Formula; Symmetry; Case; Functional; Remark; Result
La3Pd4Si4 (lanthanum palladium silicide); Immm; (114) surface plane, terminated by Si over Si and LaPd; r²SCAN; -; tensile surface stress averaged over directions 0.6 N/m
GaAl3N4; Pm; (010) surface, ending in Al2N2 over GaAlN2, from the bulk band edges; r²SCAN; -; ionization potential 6.12 eV
ThTi2O6 (thorium titanium oxide); C2/c; (110) surface plane, terminated by O over O and ThTiO, from the bulk band edges; r²SCAN; -; ionization potential 6.81 eV
Sr2ZnO3; Pnma; interstitial Zn, in the growth that favours it most; r2SCAN with HSE06 band edges; further charges may be stable; formation energy with Fermi level in mid gap 2.52 eV
NbTe3 (niobium telluride); Cmcm; -; r2SCAN+rVV10; -; "exfoliation energy 24.5 meV/Å²; exfoliation energy 67 meV/atom; exfoliation energy from a better stacking 27.2 meV/Å²; layer states at Fermi level 0.37 per eV per atom; layer work function 4.42 eV"
Al7BN8; Cm; Si_Al defect, at (0.52, 0, 0.0) on Wyckoff site 2a, growth optimized to form this defect; r2SCAN with HSE06 band edges; -; formation energy with Fermi level in mid gap -0.65 eV
BaCa5Te6 (barium calcium telluride); C2/m; Li_Ca defect, Wyck. 2d, x/a = 0, y/b = 0.5, z/c = 0.5; r2SCAN+rVV10 with HSE06 band edges; further charges may be stable; "transition level above valence band (0/-1) 0.10 eV; transition level below conduction band (0/-1) 2.16 eV"
Hf3ZrO8; P-1; Al on Zr's site, in the growth that favours it most; r2SCAN with HSE06 band edges; -; formation energy with Fermi level in mid gap 1.05 eV